First-principles data

Pd₂RbF₅ [No. 74]
functional: r²SCAN
lattice parameter along the a axis: 6.038 angstrom
lattice constant b: 7.849 angstrom
c-axis lattice parameter: 11.25 angstrom